First-principles data

r²SCAN predicts that the (10-11) surface of La2Pd3AuSn2 (P3m1) (ending in La over Pd) has a work function φ of 2.83 eV.
r²SCAN predicts that an Al23Ni6Y4(2 0 -1) slab (No. 12) (terminated by Al over Al and Al) has a work function φ of 4.19 eV.
r²SCAN predicts that a phi-AgIn2(1 1 0) slab (No. 140) (terminated by 2 In over In) has a work function φ of 4.16 eV.
r²SCAN gives a Heusler AlMnPd2(1 1 1) slab (No. 225) (terminated by half a plane of Pd over Al) a work function φ of 4.46 eV.
r²SCAN predicts that an Au11Mn3(2 0 -1) slab (No. 12) (terminated by half a plane of Au over half a plane of Au, half a plane of Au, Au, Au and Mn) has a work function φ of 4.72 eV.
r²SCAN predicts that the (001) surface of Ba2Pd5In4 (Fmmm) (ending in Ba over 2 In) has a work function φ of 3.55 eV.
r²SCAN predicts that a B2Rh5Sc2Zn(2 1 0) slab (No. 127) (terminated by Sc over Sc and Rh3Zn) has a work function φ of 4.08 eV.
r²SCAN gives the (4 1 1) facet of Ga-1212 (Cu2GaO7Sr2Y) (terminated by Sr over Cu2O4 (out of Cu2O5) and Y2O) a work function φ of 4.36 eV.
r²SCAN predicts that a PW3(1 0 1) slab (No. 121) (terminated by W over W and W) has a work function φ of 4.36 eV.
r²SCAN gives a Ho2NiSn6(0 0 1) slab (No. 65) (terminated by NiSn4 over Ho2Sn2) a work function φ of 4.63 eV.
r²SCAN gives an ordered TiGe1.5Si0.5(0 0 1) slab (No. 20) (terminated by TiGeSi over TiGe2) a work function φ of 4.13 eV.
r²SCAN gives a L12 Fe3Ga(1 1 0) slab (terminated by 2 Fe over FeGa) a work function φ of 3.86 eV.
r²SCAN gives a Fe8Pt(1 1 0) slab (No. 139) (terminated by 3 Fe over 3 Fe) a work function φ of 4.78 eV.
r²SCAN gives an AuCaMg4(1 0 1) slab (No. 51) (terminated by Mg over Ca) a work function φ of 3.24 eV.
r²SCAN+rVV10 gives a BiIn3Te(0 0 1) slab (No. 11) (terminated by In over Te) a work function φ of 4.21 eV.
r²SCAN gives an AuInSr(0 0 1) slab (No. 62) (terminated by Sr over Au) a work function φ of 2.68 eV.
r²SCAN predicts that a Mg3Nb6O11(01-11) slab (No. 164) (terminated by Nb4O5 over Mg) has a work function φ of 3.12 eV.
r²SCAN predicts that a N4TiV3(1 1 0) slab (No. 221) (terminated by TiVN2 over V2N2) has a work function φ of 3.61 eV.
r²SCAN predicts that an AlNi4Zr5(1 0 0) slab (No. 83) (terminated by Zr over Ni) has a work function φ of 3.66 eV.
r²SCAN predicts that a Ge2IrMg4Rh(10-11) slab (No. 187) (terminated by half a plane of Mg over MgGe and Rh) has a work function φ of 3.65 eV.
r²SCAN predicts that a CZr3(0001) slab (No. 166) (terminated by Zr over C) has a work function φ of 4.55 eV.
r²SCAN gives an AlLa2Ni2Zn3(0 0 1) slab (No. 8) (terminated by half a plane of Zn over LaNi) a work function φ of 3.46 eV.
r²SCAN+rVV10 gives an AsGe5Te4(1 1 0) slab (No. 139) (terminated by AsGe5Te4 over AsGe5Te4) a work function φ of 4.72 eV.
r²SCAN gives a Ge2Ni2U(0 0 1) slab (No. 139) (terminated by U over Ge) a work function φ of 2.75 eV.